Calculated properties

- monoclinic Cl5CsLi3Na [Pm]: GGA-PBEsol mean atomic volume 24 Å^3/atom
- trigonal AlBaHSi [P3m1]: r²SCAN+rVV10 mean atomic volume 21 Å^3/atom